Computed values

PBE0-D3(BJ) run on gaseous AlMeCl2(NMe3) finished: Al-C internuclear separation (center-ligand) = 1.948 angstrom, Al-Cl internuclear separation (center-ligand) = 2.142 angstrom, Al-N internuclear separation (center-ligand) = 2.033 angstrom, intrinsic atomic orbital charge on the central Al = 0.99 e, net Bader charge on the Al center = 2.40 e
ωB97X-D3(BJ) run on gas-phase ligand-exchange reaction AlH(CH3)2 + BH3 → AlH2(CH3) + BH2CH3 finished: reacting Al-C bond length in reactant 1 = 1.95 angstrom, Mayer's bond order for the reacting aluminum-carbon bond in the first-listed reactant = 1.06, Hirshfeld charge of Al in the first reactant = 0.55 e, B–H interatomic distance for the bond undergoing reaction in the second reactant = 1.20 angstrom, MBO of the reacting B–H bond in reactant 2 = 0.98, Hirshfeld charge at the B center of the second reactant = 0.18 e
PBE0-D3(BJ) run on gaseous AlMe2(OSiMe3) finished: Al-C internuclear separation (center-ligand) = 1.946 angstrom, Al-O internuclear separation (center-ligand) = 1.691 angstrom, intrinsic atomic orbital charge on the central Al = 1.28 e, net Bader charge on the Al center = 2.37 e
ωB97X-D3(BJ) run on gaseous AlMe2I, name: iododimethylaluminium finished: Al–C distance (center to ligand) = 1.943 angstrom, distance between the aluminum and iodine atoms = 2.470 angstrom, angle C-Al-C = 127 °, angle subtended at Al by C and I = 117 °
ωB97X-D3(BJ) run on an intermediate of the gas-phase ligand exchange Pt(MeCp)(CH3)3 + AlCl3 → Pt(CH3)3Cl + Al(MeCp)Cl2, singlet, with both the old and the new bonds finished: Al-C bond distance (bond that forms during the reaction) = 1.99 angstrom, Mayer bond order for the aluminum–carbon bond established in the course of the reaction = 1.04
ωB97X-D3(BJ) run on gas-phase ligand-exchange reaction Al(CH3)2Cl + AlI3 → Al(CH3)ClI + Al(CH3)I2 finished: reacting Al-C bond length in reactant 1 = 1.94 angstrom, Mayer's bond order for the reacting aluminum-carbon bond in the first-listed reactant = 1.10, Hirshfeld charge of Al in the first reactant = 0.58 e, Al–I interatomic distance for the bond undergoing reaction in the second reactant = 2.43 angstrom, MBO of the reacting Al–I bond in reactant 2 = 1.29, Hirshfeld charge at the Al center of the second reactant = 0.35 e
ωB97X-D3(BJ) run on transition state of the gas-phase protolysis Al(CH3CH(CH3)O)(CH3)2 + HCOOH → Al(CH3CH(CH3)O)(HCOO)(CH3) + CH4, via the spin-singlet route finished: breaking aluminum–carbon bond distance = 2.08 angstrom, Mayer bond order of the scissile aluminum–carbon bond = 0.72, breaking hydrogen–oxygen bond distance = 1.16 angstrom, Mayer bond order of the scissile hydrogen–oxygen bond = 0.55, length of the forming Al–O bond = 1.90 angstrom, Mayer bond order of the forming Al-O bond = 0.63
ωB97X-D3(BJ) run on the gas-phase reaction Al(CH3)3 + SiH3OH → Al(OSiH3)(CH3)2 + CH4, second reactant: a molecular model of a lone silanol, in its smallest model; surface modeled: silica finished: reacting Al-C bond length in reactant 1 = 1.96 angstrom, Mayer's bond order for the reacting aluminum-carbon bond in the first-listed reactant = 1.05, Hirshfeld charge of Al in the first reactant = 0.59 e, H–O interatomic distance for the bond undergoing reaction in the second reactant = 0.96 angstrom, MBO of the reacting H–O bond in reactant 2 = 0.94
ωB97X-D3(BJ) run on transition state of the gas-phase ligand exchange Ru(CH3)Cp(CO)2 + AlH3 → RuH(CH3)(CO)2 + AlH2Cp, step 1 of 2 on the singlet surface finished: Al-C bond distance (bond that forms during the reaction) = 2.31 angstrom, Mayer bond order for the aluminum–carbon bond established in the course of the reaction = 0.41
ωB97X-D3(BJ) run on gas-phase reaction Al(CH3CH(CH3)O)(CH3)2 + Si(OOH)(OSiH3)3 → Al(OOSi(OSiH3)3)(CH3CH(CH3)O)(CH3) + CH4, second reactant: a molecular model of a hydroperoxide; surface modeled: silica finished: reacting Al-C bond length in reactant 1 = 1.95 angstrom, Mayer's bond order for the reacting aluminum-carbon bond in the first-listed reactant = 1.08, Hirshfeld charge of Al in the first reactant = 0.61 e, H–O interatomic distance for the bond undergoing reaction in the second reactant = 0.97 angstrom, MBO of the reacting H–O bond in reactant 2 = 0.96
ωB97X-D3(BJ) run on gaseous Al(nPr)Cl⁻, singlet, anion of: chloro(propyl)aluminium finished: Al–C distance (center to ligand) = 2.049 angstrom, distance between the aluminum and chlorine atoms = 2.303 angstrom, angle subtended at Al by C and Cl = 97 °
ωB97X-D3(BJ) run on an intermediate of the gas-phase ligand exchange AlH(CH3)2 + AlI3 → AlH(CH3)I + Al(CH3)I2, singlet, with both the old and the new bonds finished: Al-C internuclear distance for the bond broken in going from reactants to products = 2.16 angstrom, bond order (Mayer) of the Al–C bond broken on going from reactants to products = 0.52, Al-I internuclear distance for the bond broken in going from reactants to products = 2.59 angstrom, bond order (Mayer) of the Al–I bond broken on going from reactants to products = 0.75, Al-I bond distance (bond that forms during the reaction) = 2.64 angstrom, Mayer bond order for the aluminum–iodine bond established in the course of the reaction = 0.61
ωB97X-D3(BJ) run on transition state of the gas-phase ligand exchange Si(CH3)3(N(CH3)2) + AlCl3 → SiCl(CH3)2(N(CH3)2) + Al(CH3)Cl2, via the spin-singlet route finished: length of the forming Al–C bond = 1.98 angstrom, Mayer bond order of the forming Al-C bond = 0.92
ωB97X-D3(BJ) run on an intermediate of the gas-phase ligand exchange Rh(CH2CHCH2)(CO)2 + AlCl3 → RhCl(CO)2 + Al(CH2CHCH2)Cl2, singlet, with both the old and the new bonds finished: Al-C bond distance (bond that forms during the reaction) = 1.99 angstrom, Mayer bond order for the aluminum–carbon bond established in the course of the reaction = 0.94
PBE0-D3(BJ) run on gaseous AlEt3(AsH3) finished: Al-C internuclear separation (center-ligand) = 1.981 angstrom, Al-As internuclear separation (center-ligand) = 2.714 angstrom, intrinsic atomic orbital charge on the central Al = 0.92 e, net Bader charge on the Al center = 2.28 e
ωB97X-D3(BJ) run on gaseous Al(iPr)Cl, name: chloro(isopropyl)aluminium finished: Al–C distance (center to ligand) = 1.993 angstrom, distance between the aluminum and chlorine atoms = 2.125 angstrom, angle subtended at Al by C and Cl = 113 °
ωB97X-D3(BJ) run on gaseous Al(CF3), name: (trifluoromethyl)aluminium finished: distance between the aluminum and carbon atoms = 2.094 angstrom
ωB97X-D3(BJ) run on gaseous AlMe2(NEtMe)⁺, doublet, cation of: (ethylmethylamido)dimethylaluminium finished: Al–C distance (center to ligand) = 1.923 angstrom, distance between the aluminum and nitrogen atoms = 1.947 angstrom, angle C-Al-C = 138 °, angle subtended at Al by C and N = 111 °
ωB97X-D3(BJ) run on the reactant complex of the gas-phase ligand exchange AlH(CH3)2 + Al(C2H5)3 → AlH(C2H5)(CH3) + Al(C2H5)2(CH3), singlet finished: Al-C distance (shorter bond that the reaction breaks) = 1.95 Å, Al-C Mayer bond order (shorter bond that the reaction breaks) = 1.15, Al-C distance (longer bond that the reaction breaks) = 2.14 Å, Al-C Mayer bond order (longer bond that the reaction breaks) = 0.57, Al–C distance for the shorter bond formed in the reaction = 2.16 angstrom, aluminum–carbon Mayer bond order for the shorter bond formed during the reaction = 0.53
ωB97X-D3(BJ) run on gas-phase ligand-exchange reaction Al(C2H5)3 + BH3 → AlH(C2H5)2 + BH2CH2CH3 finished: reacting Al-C bond length in reactant 1 = 1.96 angstrom, Mayer's bond order for the reacting aluminum-carbon bond in the first-listed reactant = 1.03, Hirshfeld charge of Al in the first reactant = 0.57 e, B–H interatomic distance for the bond undergoing reaction in the second reactant = 1.20 angstrom, MBO of the reacting B–H bond in reactant 2 = 0.98, Hirshfeld charge at the B center of the second reactant = 0.18 e
ωB97X-D3(BJ) run on gaseous AlMe2(iBu), name: isobutyldimethylaluminium finished: Al–C distance (center to ligand) = 1.962 angstrom, angle C-Al-C = 120 °
ωB97X-D3(BJ) run on intermediate of the gas-phase ligand exchange MoH2Cp2 + AlH3 → MoH3Cp + AlH2Cp, S = 0, new bonds formed and old bonds not yet broken finished: Al-C bond distance (bond that forms during the reaction) = 1.96 angstrom, Mayer bond order for the aluminum–carbon bond established in the course of the reaction = 0.98
PBE0-D3(BJ) run on gaseous AlMe2Cl(PH3) finished: Al-C internuclear separation (center-ligand) = 1.956 angstrom, Al-Cl internuclear separation (center-ligand) = 2.159 angstrom, Al-P internuclear separation (center-ligand) = 2.554 angstrom, intrinsic atomic orbital charge on the central Al = 0.95 e, net Bader charge on the Al center = 2.33 e
ωB97X-D3(BJ) run on the transition state of the gas-phase ligand exchange MoCp(CO)2(NO) + AlH3 → MoH(CO)2(NO) + AlH2Cp, singlet path, step 1 of 2 finished: Al-C bond distance (bond that forms during the reaction) = 2.26 angstrom, Mayer bond order for the aluminum–carbon bond established in the course of the reaction = 0.40